First-principles data

Q: What does HSE06 give for a free-standing 2D crystal of PtHf2Se4Te2 (remark: doubtful)?
A: The EA is 4.39 eV.

Q: What does r2SCAN give for a free-standing 2D crystal of SnTiHf2S8 [No. 12] (1 ML)?
A: The EA is 5.77 eV.

Q: What does HSE12 give for a (101)-oriented surface of RbCaCl3 (rubidium calcium chloride) [No. 127] (d_slab = 4.4 Å)?
A: The EA is 1.34 eV.

Task: estimate the optPBE-vdW result for a sheet of CoTeBr [C2/m] (5 layers).
Answer: EA 4.68 eV

Task: estimate the LDA result for a (110)-oriented surface of BiK3O4 [No. 2] (d_slab = 7.6 Å).
Answer: EA 3.18 eV

Task: estimate the r²SCAN+D3(BJ)-ATM result for a free-standing 2D crystal of ScPoBr [No. 59] (1 ML).
Answer: EA 4.41 eV

Q: What does HSE12s give for a free-standing 2D crystal of TiHf2Se6?
A: The EA is 5.02 eV.

Task: estimate the LDA result for a (100) slab of Al3YO6 (~10 Å thick, indexed on the ordered crystal's axes, outermost Al replaced by In) (remark: doubtful: the cells may differ in a second way, such as a distortion that only some of them made, so their differences needn't come from the stated change).
Answer: EA 3.68 eV

Q: What does HSE03 give for a (010)-oriented surface of Ca2SrTe3 [No. 71] (d_slab = 12.8 Å)?
A: The EA is 2.58 eV.

Q: What does LDA give for a (100) slab of Al2CaTe4 (slab thickness of about 12 Å, surface indexed in the ordered cell)?
A: The EA is 4.16 eV.

Q: What does HSEsol give for a (100)-oriented surface of CoLuH3 [No. 63] (d_slab = 3.5 Å) (remark: doubtful: this k-mesh is coarse for a metal)?
A: The EA is 2.03 eV.

Q: What does HISS+SOC give for a (100)-oriented surface of BiIrS [No. 29] (d_slab = 12.3 Å)?
A: The EA is 4.16 eV.

Q: What does r2SCAN give for the (100) surface of AgInSe2 [Pna21] (7.3 Å film)?
A: The EA is 4.46 eV.

Q: What does r2SCAN give for a (100)-oriented surface of Tl2PdBr2Cl4 [No. 139] (d_slab = 10.4 Å)?
A: The EA is 6.23 eV.

Q: What does HISS give for a (11-20)-oriented surface of ordered GeHf0.5Ti0.5O3 [No. 160] (d_slab = 5.6 Å)?
A: The EA is 2.69 eV.

Task: estimate the vdW-DF3-opt1 result for a sheet of In2Ga6Se7S [Cm] (2 layers) (remark: doubtful).
Answer: EA 4.36 eV

Task: estimate the HSEsol result for a (100) slab of In4RbI5 (~11 Å slab cut parallel to the {310} planes of the cubic parent structure).
Answer: EA 2.54 eV

Task: estimate the HISS+SOC result for a (100)-oriented surface of Bi2O2Se (bismuth oxyselenide) [No. 15] (d_slab = 16.5 Å).
Answer: EA 3.02 eV

Q: What does HSE06 give for a (100)-oriented surface of ordered In0.4Ga0.6P0.8As0.2 [No. 44] (d_slab = 8.0 Å)?
A: The EA is 3.81 eV.

Task: estimate the r²SCAN+D3(BJ)-ATM result for a (100)-oriented surface of ordered Cd0.4Hg0.4Zn0.2Te [No. 119] (d_slab = 9.1 Å).
Answer: EA 4.06 eV

Task: estimate the PBEsol+D3 result for the (100) surface of NaMg2InSe4 [I-42m] (6.2 Å film).
Answer: EA 3.77 eV

Q: What does TASK give for a (100)-oriented surface of HgPdCs2Cl6 [No. 139] (d_slab = 14.8 Å)?
A: The EA is 4.44 eV.

Q: What does LDA give for a free-standing 2D crystal of ZnPbSeTe [No. 156] (N = 3 layers) (remark: doubtful)?
A: The EA is 4.85 eV.

Task: estimate the HSE06 result for the (110) surface of Cs2GeBr6 [Fm-3m] (15.1 Å film).
Answer: EA 4.92 eV

Task: estimate the HSE06 result for a (110)-oriented surface of InNaFr2F6 [No. 225] (d_slab = 9.5 Å).
Answer: EA 2.12 eV

Q: What does r2SCAN give for a (11-20)-oriented surface of ZrSrPI [No. 160] (d_slab = 4.0 Å)?
A: The EA is 2.49 eV.

Task: estimate the mBEEF result for the (100) surface of YHOSe [P21/m] (20.6 Å film).
Answer: EA 2.78 eV

Task: estimate the r²SCAN+D4 result for a (311)-oriented surface of cuprite cuprous oxide (d_slab = 3.8 Å).
Answer: EA 4.32 eV
In the lab, Cu2O (Pn-3m) shows an electron affinity of 3.1 eV (approximate value).

Q: What does HSE06+D3 give for a free-standing 2D crystal of GaSF [No. 58] (N = 3 layers)?
A: The EA is 4.59 eV.

Task: estimate the PBEsol result for a (100) film of YInGaN3 (about 11 Å thick (on the ordered crystal's own axes)).
Answer: EA 4.50 eV

Q: What does PBEsol give for the (010) surface of MgSiPAs [Cc] (4.1 Å film)?
A: The EA is 4.29 eV.

Q: What does PBEsol give for the (110) surface of YTaN2O [Pmc21] (9.0 Å film)?
A: The EA is 2.90 eV.